Computed values

compound  space group  case  theory  remark  result
tetragonal MgSc₄Zr(110) surface  P4/mmm  11.3 Å thick  PBEsol  -  theoretical band gap 0.00 eV
monoclinic Bi₂GeSe₅Sn  Cm  -  SCAN+rVV10  doubtful: the gap is so narrow that the bands may be inverted  hole mass (harmonic mean over directions) 0.309 m_e
rhombohedral Al₃CuNb₂  R-3m  neutral aluminum-site vacancy, relative to the pure elements, supercell of 24 atoms  r2SCAN  -  defect formation energy 3.21 eV
CaTlI3  -  Pb substituting for Tl in a sheet, 1 in 6  HSE06  -  ionization energy 4.41 eV
monoclinic In₂Sb₄Te₉  Cm  -  MACE-MPA-0+D3(BJ) (machine-learned potential)  -  shear modulus (Hill average) 14.03 GPa; Young's modulus (Hill average) 36.96 GPa; Poisson's ratio (Hill average) 0.317
hexagonal Ni₇Ta  P-6m2  neutral nickel-site vacancy (site 3 of 3), 24 atoms per supercell  r2SCAN  -  mean outward shift of the defect site's first shell of neighbours -0.023 Å; largest shift of a host atom 0.105 Å
tetragonal Br₂CsF₂Rb  I4mm  -  HSE06  -  mean electron mass 1.23 m_e
K2TaNbO6  Cm  neutral O vacancy (site 2 of 4), 30-atom cell, from the pure elements  PBEsol  -  defect formation energy 5.71 eV
monoclinic O₄Sc₄Se₄Ti(100) surface  C2/m  6.6 Å thick  r2SCAN  -  surface energy 0.95 J/m2
Fe4PtPd  F-43m  Cr substituting for Fe, 1 in 16  r2SCAN  doubtful  substitution energy 0.44 eV
monoclinic Ag₂GeSTe₂  Cm  mercury at the silver position, substitution level 1/12  HSE06  -  theoretical widest gap near the Fermi level 0.306 eV; theoretical gap between filled and empty levels 0.000 eV
tetragonal NbW₈  I4/mmm  -  r2SCAN  -  volume 16.1 Å³/atom
rhombohedral AgTe₆Ti₃  R-3  -  r2SCAN  doubtful: it includes the strain energy of another functional's geometry  energy of formation -0.70 eV/atom
monoclinic Al₃GaInSb₅  Cm  -  HSE06  -  theoretical band gap 1.33 eV
orthorhombic BFN₂Sr₂  Pnma  phosphorus at the nitrogen position (6-fold site), substitution level 1/16  HSE06  -  theoretical widest gap near the Fermi level 3.533 eV; theoretical gap between filled and empty levels 3.533 eV
cubic rubidium hexaiodopalladate(IV)  Fm-3m  (111)-oriented surface, 19.1 Å thick  BLYP  -  ionization energy 5.42 eV
InAl3As2P2  Pmm2  -  vdW-DF3-opt2  -  volume 23.1 Å³/atom
monoclinic Cd₂Hg₃STe₄  Cm  neutral mercury-site vacancy (site 1 of 3), relative to the pure elements, supercell of 30 atoms  r2SCAN  -  defect formation energy 1.47 eV
CaAgGe2  P21/m  -  r2SCAN  -  energy of formation -0.38 eV/atom
cubic Au₂GaMn  Fm-3m  -  PBEsol+SOC  -  density of states within about 0.2 eV of the Fermi level 0.406 states/eV per atom; largest spin moment on one atom 3.739 μB; largest orbital moment on one atom, in size 0.015 μB
pyrite platinum dinitride  -  indium at the platinum position, substitution level 1/16  PBEsol  -  theoretical widest gap near the Fermi level 1.194 eV; theoretical gap between filled and empty levels 0.000 eV
orthorhombic Ge₃Si₂Sn  Pmm2  aluminum at the tin position (site 2 of 2), substitution level 1/8  OFR2  doubtful: it includes the strain energy of another functional's geometry  substitution energy -0.05 eV
rhombohedral rubidium chloride  R3m  sulfur at the chlorine position (site 2 of 2), 7.14% S doping  r2SCAN  -  net spin moment of the cell 1 μB
Zn2Lu2AlGaSe2Te6  P1  -  r2SCAN  -  mean electron mass 0.40 m_e